Ga$_{2}$PSb (Pmm2) | DFT-PBEsol | volume: 24.0 Å³ per atom
IrRu$_{2}$Ti (P4/mmm) | DFT (r2SCAN) | formation energy: -0.15 eV per atom